Computed values

According to DD-PBE0 on HSE06 geometries, a fluorine substitutional on carbon adjacent to a magnesium substitutional on silicon in 4H-SiC (4H polytype, charge 0, spin 1/2, on the hexagonal site of C and the quasi-cubic site of Si, about C1 symmetry, nucleus: Si with 4 C at 1.86 to 1.89 Å, 2.93 Å from the atom with the most spin) (remark: this charge is never the stable one; the isotropic part lacks core polarization) has a ²⁹Si a_iso of -21.7 MHz and an axial component b of the ²⁹Si hyperfine tensor (A∥ = a + 2b) of -1.83 MHz.
According to HSE06, gallium on a lattice site adjacent to interstitial chromium in diamond cubic Si (No. 227) (charge 0, spin 5/2, about C3v symmetry, nucleus: Si with 3 Si at 2.34 to 2.39 Å, 1 Ga at 2.47 Å and 1 Cr at 2.74 Å, 2.74 Å from the atom with the most spin, mean of 3 alike) (remark: the isotropic part lacks core polarization) has a ²⁹Si a_iso of 1.05 MHz and an axial component b of the ²⁹Si hyperfine tensor (A∥ = a + 2b) of -1.53 MHz.